First-principles data

Task: estimate the r²SCAN+rVV10 result for GaIr3Se5 [Pmn2_1].
Answer: shear elastic modulus 79 GPa and modulus of elasticity in tension 200 GPa

Q: What does r2SCAN meta-GGA give for LiFeTe2 [I-42d]?
A: The magnetic moment is 0.00 Bohr magnetons per atom.

Q: What does a learned potential, which relaxed it where DFT didn't give for Mn3Cr2S6 [P-3m1]?
A: The volume of the structure optimised with an ML potential alone is 17.56 Å3/atom, the MLFF formation energy at the MLFF-optimized geometry is -0.954 eV atom⁻¹ and the energy above hull after MLIP-only relaxation is 86 meV atom⁻¹.

Q: What does r2SCAN meta-GGA give for AgZnF5 [P-1]?
A: The mass density is 4.65 g/cm3, the energy relative to the most stable decomposition products is 9 meV atom⁻¹ and the cohesive energy is 3.02 eV atom⁻¹.

Q: What does DFT (PBE) give for A15 Mo3Os [Pm-3n]?
A: The shear elastic modulus is 121 GPa and the modulus of elasticity in tension is 318 GPa.

Task: estimate the HSE06 hybrid DFT result for LaTeBr [P4/nmm].
Answer: theoretical smallest direct band-gap energy Eg,dir 1.14 eV

Q: What does DFT (PBE) give for Mn2SbO6 [P4_2/mnm]?
A: The ΔHf is -1.53 eV atom⁻¹.

Q: What does DFT (PBEsol) give for Zr2Cu [I4/mcm]?
A: The bulk resistivity at room temperature is 107.7 μΩ-cm.

Task: estimate the r²SCAN+rVV10 result for ordered W0.5Mo0.5Cl3 [P1].
Answer: magnetic moment 0.00 Bohr magnetons per atom

Task: estimate the r2SCAN meta-GGA result for Sr2BC2N2(CN) [R3m].
Answer: theoretical smallest direct band-gap energy Eg,dir 1.71 eV

Task: estimate the DFT (PBE) result for L12 TaRh3.
Answer: ΔHf -0.61 eV atom⁻¹

Task: estimate the r2SCAN meta-GGA result for Na3Mn2NiP3 [Pmmn].
Answer: largest site-resolved magnetic moment 3.31 Bohr magnetons, μ_0M_s 0.00 T, Fermi-level spin polarization magnitude 0.0 % and energy advantage of parallel spin alignment over the best alternative arrangement -234 meV per magnetic atom